The (100) surface of OsSbS in P21/c (ending in Sb over Os, from the bulk band edges) was studied in r²SCAN, where its ionization energy equals 4.9 eV.

Within r²SCAN, a (001) slab of Sn₃Ge in P4̄m2, no. 115 (outermost layer Sn, subsurface Sn and Ge) is found to have a work function of 4.3 eV.

A (101) slab of BaNb₄O₆ in P4/mmm, no. 123 (outermost layer a half layer of BaNb, subsurface NbO₂) was studied in r²SCAN, where its outer atoms move out from slab middle (Ba) equals -0.18 Å and its outer atoms move out from slab middle (Nb) equals -0.27 Å.

Within r²SCAN, a (001) slab of Nb₄FeSi in P4/mcc, no. 124 (outermost layer a half layer of FeSi, subsurface 4 Nb) is found to have a tensile surface stress averaged over directions of 2.2 N/m.

Sr_{Hf}–Sr_{Hf} in monoclinic hafnium oxide in P2₁/c, no. 14 was studied in r²SCAN (remark: the host may rearrange around Sr_Hf–Sr_Hf(0); the host may rearrange around Sr_Hf(0)), where its binding energy (positive if they attract) (Sr_Hf(0) + Sr_Hf(0) → Sr_Hf–Sr_Hf(0)) equals 1.26 eV.

Ni on Sc's site in ScAsS3 in Pnma (in the growth that favours it most) was studied in r2SCAN+rVV10 with HSE06 band edges, where its formation energy with Fermi level in mid gap equals 0.87 eV.

Within r2SCAN+rVV10, a disordered solid solution of InAs₀.₈₈₉P₀.₁₁₁ in F4̄3m, no. 216 is found to have a mean nearest neighbour distances (In–P) of 2.57 Å and a mean nearest neighbour distances (In–As) of 2.63 Å.

The (10-10) surface of Ta4AlC3 in P63/mmc (ending in Al (out of Ta4Al) over 4 Ta (out of Ta4Al) and 6 C) was studied in r²SCAN, where its work function equals 4.0 eV.

Within r2SCAN+U, a disordered solid solution of LaY₀.₁₂₅V₀.₈₇₅O₃ in P2₁/c, no. 14 is found to have a mean sizes of spin moments in atomic spheres (V) of 1.48 μB.

The (100) surface of TaRuAs in F-43m (ending in half a plane of Ru over TaAs, from the bulk band edges) was studied in r²SCAN, where its electron affinity equals 3.5 eV.

A (010) slab of Cu₃AsS₄ in Pmn2₁, no. 31 (outermost layer CuAsS₂, subsurface Cu₂S₂) was studied in r²SCAN, where its outer atoms move out from slab middle (As) equals 0.25 Å and its outer atoms move out from slab middle (Cu) equals -0.56 Å.

The point defect Ni_{In} in AgInS₂ (silver indium sulfide) in Pna2₁, no. 33 was studied in DD-RSH-CAM, where its transition level above valence band (0/-1) equals 0.26 eV and its transition level below conduction band (0/-1) equals 1.86 eV.

Within DD-RSH-CAM, the point defect N_{O} in CsTaB₂O₆ in Pmn2₁, no. 31 (crystallographic site 2a located at 0, 0.48, 0.74) is found to have a transition level above valence band (+1/0) of 1.75 eV, a transition level below conduction band (+1/0) of 5.27 eV, a transition level above valence band (0/-1) of 3.91 eV and a transition level below conduction band (0/-1) of 3.11 eV.

The point defect Hf_{Bi} in Bi₆HfO₈(PO₄)₂ in C2, no. 5 (4c site (0.17, 0.5, 0.68)) was studied in r2SCAN with HSE06 band edges (remark: further charges may be stable), where its unpaired electrons (charge +1) equals 0.00 and its unpaired electrons (charge 0) equals 1.

A (110) slab of Ga₄SnSb₂Se in I4̄2m, no. 121 (outermost layer a half layer of Ga₂Sb₂, subsurface Ga₂SnSe) was studied in r2SCAN+rVV10, where its surface energy equals 0.9 J/m².

Within r2SCAN on a learned potential's paths, migration of the lutetium vacancy in zircon-type lutetium orthovanadate in I4₁/amd, no. 141 (ion charge: 3, path: the easiest) is found to have a migration barrier of 2.30 eV.